Simulation summary

Compound & Symmetry & System & Theory & Result \\
\hline
orthorhombic Ru$_2$B & Pnnm, No. 58 & - & DFT (PBEsol) & volume 11.5 A^3/atom \\
tetragonal Cs$_2$ZnSnTe$_4$ & I-42m, No. 121 & - & DFT (PBEsol) & hole effective mass (harmonic mean over directions) 0.461 m₀; G$_{VRH}$ 8.93 GPa; E$_{Hill}$ 22.91 GPa; elastic stiffness constant C$_{11}$ 29.57 GPa; elastic stiffness constant C$_{12}$ 10.93 GPa \\
trigonal Pd$_3$PtAg$_2$S$_6$ & P-3m1, No. 164 & at 8 GPa & HSE06 hybrid DFT & lattice parameter a 6.852 Å; c-axis length 5.018 Å; ρ 7.508 g/cc; ⟨d$_{NN}$⟩ 2.370 Å; minimum first-shell coordination distance d$_{min}$ of S 2.299 Å; maximum first-shell bond length around sulfur 2.367 Å \\
tetragonal Al$_2$S$_2$Te & I4$_1$md, No. 109 & - & PET-OMAD-S (machine-learned potential) & elastic stiffness constant C$_{44}$ 22.69 GPa; Poisson's ratio (Voigt–Reuss–Hill average) 0.212; polycrystalline longitudinal sound velocity 4.204 km s⁻¹; transverse elastic wave velocity in the polycrystal 2.541 km s⁻¹; Debye temperature Θ$_D$ from the average sound velocity 286.3 K \\